DFT results

At the PET-OMAD-S (machine-learned potential) level, W$_{5}$MoN$_{6}$ (space group P3m1) (strained +3.38% in shear between [0001] and [1$\bar{1}$00]) shows a strain energy of 2.893 meV per atom and a shear stress τ of 2.406 GPa.
At the GFN1-xTB (tight binding) level, 4H-carborundum (space group P6$_{3}$mc) (-2.4% biaxial (0001) strain at constant perpendicular cell length) shows a strain energy of 22.34 meV per atom and an average in-plane normal stress (+ tensile, − compressive) of -13.87 GPa.